Computed values

When Ba3CaGeN4 (space group P212121) is calculated with PET-MAD, harmonic, on a structure that the potential relaxed and DFT didn't, the frequency of the softest zone-centre optic mode with a machine-learning interatomic potential (negative when imaginary) is 39 cm⁻¹, the ω_max(Γ) (MLIP, no LO-TO splitting) is 614 cm⁻¹, the minimum phonon frequency over cell-doubling q-points with a machine-learned interatomic potential (negative values denote imaginary frequencies) is 27 cm⁻¹, the imaginary soft-mode frequency from an ML potential (most negative value, 0 if none) is 0 cm⁻¹, the highest phonon wavenumber calculated with a machine-learning force field is 614 cm⁻¹ and the mean phonon frequency ⟨ω⟩ (MLIP) is 262 cm⁻¹.
We ran a learned potential, harmonic, on a structure that the potential relaxed and DFT didn't on Bi2O3 (space group P212121) and found that its frequency of the softest zone-centre optic mode with a machine-learning interatomic potential (negative when imaginary) is 32 cm⁻¹, its ω_max(Γ) (MLIP, no LO-TO splitting) is 652 cm⁻¹, its minimum phonon frequency over cell-doubling q-points with a machine-learned interatomic potential (negative values denote imaginary frequencies) is 10 cm⁻¹, its highest phonon wavenumber calculated with a machine-learning force field is 696 cm⁻¹, its mean phonon frequency ⟨ω⟩ (MLIP) is 258 cm⁻¹ and its MLIP ratio of the top to the bottom of the first phonon gap (1 if gapless) is 1.1.
When InYBa3Sb4 (space group Pnma) is calculated with PET-MAD, harmonic, on a structure that the potential relaxed and DFT didn't, the frequency of the softest zone-centre optic mode with a machine-learning interatomic potential (negative when imaginary) is 25 cm⁻¹, the ω_max(Γ) (MLIP, no LO-TO splitting) is 183 cm⁻¹, the minimum phonon frequency over cell-doubling q-points with a machine-learned interatomic potential (negative values denote imaginary frequencies) is 14 cm⁻¹, the imaginary soft-mode frequency from an ML potential (most negative value, 0 if none) is 0 cm⁻¹, the highest phonon wavenumber calculated with a machine-learning force field is 183 cm⁻¹ and the mean phonon frequency ⟨ω⟩ (MLIP) is 94 cm⁻¹.
We ran PET-OMat, harmonic, on a structure that the potential relaxed and DFT didn't on RuAuF7 (space group P2_1/c) and found that its frequency of the softest zone-centre optic mode with a machine-learning interatomic potential (negative when imaginary) is 13 cm⁻¹, its ω_max(Γ) (MLIP, no LO-TO splitting) is 678 cm⁻¹, its minimum phonon frequency over cell-doubling q-points with a machine-learned interatomic potential (negative values denote imaginary frequencies) is 8 cm⁻¹ and its highest phonon wavenumber calculated with a machine-learning force field is 678 cm⁻¹.